Calculated properties

Crystal; Symmetry; System; Functional; Computed bandgap energy [eV]
Ca2IN(11-20) slab; R-3m; 7.5 Å thin film; HSE06@PBE; 2.3